Simulation summary

When ZnTiV(PO4)3 (Cc) is calculated with r2SCAN+U shifted to the HSE06 gap, the calculated onset–gap separation (E_onset − E_gap) is 0.10 eV, the energy at which direct absorption first reaches 10 per micrometre is 2.97 eV, the coefficient of direct absorption for 589 nm light is 0.00 per μm and the ideal solar cell efficiency η (thickness L = 0.5 μm, direct absorption) is 7.2 %.
We ran r2SCAN+rVV10 shifted to the HSE06 gap on Tl2Sc2SnSe6 (C2/m) and found that its calculated onset–gap separation (E_onset − E_gap) is 0.76 eV, its energy at which direct absorption first reaches 10 per micrometre is 1.99 eV, its coefficient of direct absorption for 589 nm light is 11 per μm and its ideal solar cell efficiency η (thickness L = 0.5 μm, direct absorption) is 11.8 %.
We ran r2SCAN shifted to the HSE06 gap on rhombohedral Y6Sr13F43 (R3) and found that its calculated onset–gap separation (E_onset − E_gap) is 0.76 eV, its energy at which direct absorption first reaches 10 per micrometre is 2.01 eV, its coefficient of direct absorption for 589 nm light is 18 per μm and its ideal solar cell efficiency η (thickness L = 0.5 μm, direct absorption) is 9.8 %.
When Ca4RuN4 (P-1) is calculated with r2SCAN shifted to the HSE06 gap, the calculated onset–gap separation (E_onset − E_gap) is 0.30 eV, the energy at which direct absorption first reaches 10 per micrometre is 1.24 eV, the coefficient of direct absorption for 589 nm light is 39 per μm and the ideal solar cell efficiency η (thickness L = 0.5 μm, direct absorption) is 22.0 %.